Calculated properties

r2SCAN predicts that Hf₂ZrTiO₈ (space group P4̄2m) (+1.2% biaxial strain in the (001) plane) (remark: doubtful) has a hole conductivity effective mass (directional harmonic mean) of 2.469 m_0 and an E_strain of 4.161 meV per atom. GFN1-xTB (tight binding) predicts that GeSi₄C₅ (space group R3m) has a hole conductivity effective mass (directional harmonic mean) of 1.028 m_0, a Hill-averaged shear modulus G_H of 129.6 GPa, a Hill-averaged Young's modulus of 318.8 GPa, a stiffness matrix element C11 of 384.2 GPa and a stiffness matrix element C12 of 119.8 GPa. GFN1-xTB (tight binding) gives Ge₃Si₅ (space group Cm) (+0.75% uniaxial strain along [100]) a hole conductivity effective mass (directional harmonic mean) of 0.194 m_0, an E_strain of 0.495 meV per atom and a uniaxial normal stress (compression negative) of 0.930 GPa. PBE predicts that GeTiO₃ (space group Pm3̄m) (remark: doubtful) has a hole conductivity effective mass (directional harmonic mean) of 1.513 m_0. PBE predicts that Ge₃Si₃N₈ (space group P6̄) (-2% biaxial strain in the (0001) plane) has a hole conductivity effective mass (directional harmonic mean) of 1.268 m_0, an E_strain of 13.03 meV per atom and an average of the two in-plane principal stresses (tension taken as positive) of -9.093 GPa. rev-vdW-DF2 predicts that SiBr₄ (silicon tetrabromide) (space group P2₁/c) (+0.5% biaxial strain in the (100) plane) has a hole conductivity effective mass (directional harmonic mean) of 2.463 m_0, an E_strain of -0.084 meV per atom and an average of the two in-plane principal stresses (tension taken as positive) of 0.083 GPa. LAK gives WMoO₆ (space group P4cc) (remark: doubtful) a hole conductivity effective mass (directional harmonic mean) of 3.428 m_0. r2SCAN gives PbSnS₂ (space group R3m) a hole conductivity effective mass (directional harmonic mean) of 0.422 m_0. PBEsol gives Cu₂InAlS₄ (space group P3̄m1) a hole conductivity effective mass (directional harmonic mean) of 0.753 m_0. PBEsol predicts that a sheet of ZrSSe has a hole conductivity effective mass (directional harmonic mean) of 0.192 m_0. vdW-DF2 gives Sr₂TiPbO₆ (space group I4/m) (remark: doubtful) a hole conductivity effective mass (directional harmonic mean) of 2.525 m_0. r2SCAN gives Ag2TaNbO6 (space group R3) (+0.8% biaxial strain in the (11-20) plane) (remark: doubtful) a hole conductivity effective mass (directional harmonic mean) of 1.816 m_0. PBE gives ScGaN2 (space group C2/m) (remark: doubtful) a hole conductivity effective mass (directional harmonic mean) of 0.383 m_0. PBE predicts that ScGaAl₂N₄ (space group Cm) (at 2.5 GPa) has a hole conductivity effective mass (directional harmonic mean) of 2.191 m_0. r2SCAN gives In₂Al₂S₅O (space group C2) (-2% uniaxial strain along [100]) a hole conductivity effective mass (directional harmonic mean) of 0.678 m_0, an E_strain of 2.462 meV per atom and a uniaxial normal stress (compression negative) of -2.233 GPa. PBE predicts that CsTlGe₂Cl₆ (space group P4/mmm) has a hole conductivity effective mass (directional harmonic mean) of 0.061 m_0. r2SCAN predicts that fluorite CdF2 (space group Fm-3m) (-4.5% uniaxial strain along [110], other dimensions held) (remark: doubtful) has a hole conductivity effective mass (directional harmonic mean) of 2.720 m_0. LDA predicts that SbAlO₃ (space group P4mm) (at 0.5 GPa) has a hole conductivity effective mass (directional harmonic mean) of 0.412 m_0. vdW-DF-C09 gives HfSnO4 (space group P-4m2) a hole conductivity effective mass (directional harmonic mean) of 1.691 m_0. PBE gives Y₂ScInN₄ (space group Cm) (-1.5% uniaxial strain along [100]) a hole conductivity effective mass (directional harmonic mean) of 0.616 m_0, an E_strain of 2.802 meV per atom and a uniaxial normal stress (compression negative) of -4.281 GPa. BLYP predicts that SnSiC₂ (space group R3m) has a hole conductivity effective mass (directional harmonic mean) of 0.375 m_0. PBE gives InGaAlN₃ (space group Cm) (+2.4% biaxial strain in the (010) plane) a hole conductivity effective mass (directional harmonic mean) of 0.384 m_0, an E_strain of 14.11 meV per atom and an average of the two in-plane principal stresses (tension taken as positive) of 7.400 GPa. vdW-DF-cx predicts that InGaO₃ (space group R32) (remark: doubtful) has a hole conductivity effective mass (directional harmonic mean) of 2.586 m_0. PBEsol gives SnSiO4 (space group C2) (at 4 GPa) (remark: doubtful) a hole conductivity effective mass (directional harmonic mean) of 5.957 m_0. r2SCAN gives SrAl₂HfO₆ (space group P4/mmm) (at 3 GPa) a hole conductivity effective mass (directional harmonic mean) of 0.864 m_0. PBEsol gives Pb₂HfZrO₆ (space group P4/mmm) (on the lattice of Pb2HfTiO6) a hole conductivity effective mass (directional harmonic mean) of 0.409 m_0. PBEsol predicts that SrCaZr₂O₆ (space group Imm2) (remark: doubtful) has a hole conductivity effective mass (directional harmonic mean) of 0.860 m_0. PBEsol gives CaTaVO₆ (space group F4̄3m) (remark: doubtful) a hole conductivity effective mass (directional harmonic mean) of 1.379 m_0. PBEsol gives Sn2GeSi7 (space group Cm) (-1% biaxial strain in the (010) plane) (remark: doubtful: the gap is so narrow that the bands may be inverted) a hole conductivity effective mass (directional harmonic mean) of 0.153 m_0. PBEsol gives AlGaMgO₄ (space group R3m) (+2.4% biaxial strain in the (11-20) plane, other dimensions held) a hole conductivity effective mass (directional harmonic mean) of 1.348 m_0, an E_strain of 13.06 meV per atom and an average of the two in-plane principal stresses (tension taken as positive) of 8.382 GPa. GFN1-xTB (tight binding) predicts that anatase titanium dioxide (-2% biaxial strain in the (100) plane) (remark: doubtful) has a hole conductivity effective mass (directional harmonic mean) of 1.091 m_0. When unstrained TiO2 (anatase, I41/amd) is measured, the hole mass is 0.8 m_e. PBE+D3(BJ) predicts that Al₂PBr (space group R3m) has a hole conductivity effective mass (directional harmonic mean) of 0.421 m_0, a Hill-averaged shear modulus G_H of 12.13 GPa, a Hill-averaged Young's modulus of 31.54 GPa, a stiffness matrix element C11 of 63.72 GPa and a stiffness matrix element C12 of 23.96 GPa.